crystal  case  functional  remark  result
SnNb2O6(001) with a SiO2(101) [I-42d] overlayer  -  r2SCAN+rVV10 with HSE06 band edges  -  valence band offset (SiO2 relative to SnNb2O6) -2.92 eV; conduction band offset (SiO2 relative to SnNb2O6) 2.43 eV
MgAg/CdZnTe2(001) interface  -  r2SCAN with HSE06 band edges  this method failed its lab check  n-SBH 0.29 eV; p-SBH 1.19 eV
F-43m GaP(110) on I-42d CuAlS2(110)  -  HSE06  not checked against measurements  valence band offset (GaP relative to CuAlS2) 0.55 eV; conduction band offset (GaP relative to CuAlS2) -0.36 eV
a-Al2O3–crystalline W3TiC4 interface  -  r2SCAN  a learned potential made the glass  workfunction of the detached gate metal 4.073 eV; rigid work of separation 0.911 J/m2
Pm-3m ScAl3(110) on Pbcn Rh2S3(100)  -  r2SCAN+rVV10  this method failed a lab check: work of separation  interfacial work of separation 2.30 J/m2
HfTe2(0001) contact on SiC(110) [F-43m]  -  r2SCAN+rVV10 with HSE06 band edges  this method failed a lab check: a barrier's change between two metals on one substrate  n-SBH 0.63 eV; p-SBH 1.59 eV
GaAs(100) with an InP(100) overlayer, coincidence cell 2  -  r2SCAN+rVV10  -  valence band offset (InP relative to GaAs) -0.36 eV
Mg2Sn(110) covered by PdS(110)  -  r2SCAN+rVV10  -  interfacial work of separation 2.11 J/m2; minimum interfacial distance 2.37 Å; interface dipole potential step ΔV 1.84 eV
Zr2Ni on β-Ga2O3(001)  -  r2SCAN with HSE06 band edges  this method failed its lab check  n-SBH -0.12 eV; p-SBH 4.30 eV
cubic SrZrO3(100) covered by hexagonal Co(0001)  -  r2SCAN+rVV10  -  minimum interfacial distance 1.98 Å; interface dipole potential step ΔV 1.82 eV
InGaSb2(100) [zincblende (110)] with a CuInTe2(110) overlayer  -  r2SCAN+rVV10 with HSE06 band edges  not checked against measurements  valence band offset (CuInTe2 relative to InGaSb2) -0.39 eV; conduction band offset (CuInTe2 relative to InGaSb2) 0.33 eV
ZnGeP2(110) with an AgAlS2(110) overlayer, coincidence cell 2  -  r2SCAN+rVV10 with HSE06 band edges  this method missed its lab check  valence band offset (AgAlS2 relative to ZnGeP2) -1.17 eV; conduction band offset (AgAlS2 relative to ZnGeP2) 0.15 eV
La2TiO5(100) covered by La2BiO2(101)  -  r2SCAN+rVV10  -  minimum interfacial distance 2.37 Å; interface dipole potential step ΔV 0.06 eV
HfW2/GaN(0001) interface  -  r2SCAN with HSE06 band edges  this method failed its lab check  n-SBH 0.51 eV; p-SBH 2.64 eV
InAs/In0.3125Ga0.6875Sb on AlAs0.0625Sb0.9375(110)  -  HSE06 with spin–orbit coupling  -  conduction band offset (In0.3125Ga0.6875Sb relative to InAs) 0.857 eV; valence band offset (InAs relative to In0.3125Ga0.6875Sb) -0.668 eV; computed band gap of InAs 0.204 eV; computed band gap of In0.3125Ga0.6875Sb 0.394 eV
oxygen in an interstitial site at the interface of a CoSi2(111) film on Si(111) with type-A orientation  1.95×10¹⁴ per cm²  HSE06  the contact is strongly strained; a lone dopant may differ; an idealized interface; the same calculation in r2SCAN failed its lab check  segregation energy from bulk Si -0.37 eV; interface segregation energy with respect to a bulk-like site in CoSi2 -1.53 eV; impurity energy in bulk CoSi2 relative to bulk silicon 1.16 eV
R-3 MgTiO3(10-14) on R-3c NdAlO3(11-20)  -  r2SCAN+rVV10  -  interfacial work of separation 1.83 J/m2; minimum interfacial distance 1.84 Å; interface dipole potential step ΔV -0.41 eV
In2S3(001) with an AlGaAs2(001) [zincblende (100)] overlayer  -  r2SCAN+rVV10 with HSE06 band edges  -  valence band offset (AlGaAs2 relative to In2S3) 1.88 eV; conduction band offset (AlGaAs2 relative to In2S3) 1.70 eV
GdVO4(110) covered by hexagonal GaN(10-10)  -  r2SCAN+rVV10  -  interfacial work of separation 1.02 J/m2; minimum interfacial distance 1.87 Å; interface dipole potential step ΔV -0.78 eV
TeO3(12-32) covered by NiSb2(101)  -  r2SCAN+rVV10  -  minimum interfacial distance 1.93 Å; interface dipole potential step ΔV -1.39 eV
CdSe0.625S0.375/Ga0.375Al0.625Sb heterostructure, strained to In0.8125Ga0.1875As (110)  -  HSE06 with spin–orbit coupling  this method failed a lab check: barrier for electrons  conduction band offset (Ga0.375Al0.625Sb relative to CdSe0.625S0.375) 1.025 eV
a-HfO2–crystalline Nb3Ir interface, with 4.5 interfacial O atoms per nm²  -  r2SCAN  a learned potential made the glass  workfunction of the detached gate metal 4.994 eV; rigid work of separation 3.877 J/m2
a-Ti0.7Zn0.3O1.24N0.31/GaN stack  -  dielectric-dependent PBE0  a learned potential made the glass  computed insulator band gap 3.587 eV
GaP0.375As0.625/Ga0.4375In0.5625P heterostructure, strained to GaAs (001)  -  HSE06 with spin–orbit coupling  -  conduction band offset (Ga0.4375In0.5625P relative to GaP0.375As0.625) -0.089 eV; valence band offset (GaP0.375As0.625 relative to Ga0.4375In0.5625P) 0.319 eV; computed band gap of GaP0.375As0.625 1.605 eV; computed band gap of Ga0.4375In0.5625P 1.835 eV
Ru/3C-SiC(100) interface  -  r2SCAN  -  energy per unit interface area 2.06 J/m2
MgV2O6(201) with a hexagonal MoTe2(0001) overlayer  -  r2SCAN+rVV10 with HSE06 band edges  -  valence band offset (MoTe2 relative to MgV2O6) 3.17 eV; conduction band offset (MoTe2 relative to MgV2O6) 0.40 eV
CuAu(101) bonded to ζ-Fe2N-structured V2C(110)  -  r2SCAN+rVV10  -  interfacial work of separation 3.42 J/m2; Wad (capped at 2γ_metal) 2.81 J/m2; wetting angle 0 degrees; vertical distance across the interface 1.57 Å
Pm-3m LaPb3(100) on P2/c InTaO4(11-1)  -  r2SCAN+rVV10 with HSE06 band edges  this method failed a lab check: a barrier's change between two metals on one substrate  n-SBH 1.43 eV; p-SBH 3.92 eV
Pm-3m TaIr3(100) on Ima2 Ba2In2O5(100)  -  r2SCAN+rVV10  -  minimum interfacial distance 1.82 Å; interface dipole potential step ΔV -0.91 eV
a-B0.7Dy0.3O1.5/Si stack  -  r2SCAN  a learned potential made the glass; this method failed its lab check  mass density of the insulator 4.160 g/cm3; optical dielectric constant of the insulator 2.632
Ga2AsP(100) [zincblende (110)] covered by SrSn(111)  -  r2SCAN+rVV10  this method failed a lab check: work of separation  interfacial work of separation 1.12 J/m2
largely disordered Al3Hf on amorphous HfSiO4 with 7 O/nm² between them  -  r2SCAN  a learned potential made the glass  workfunction of the detached gate metal 4.092 eV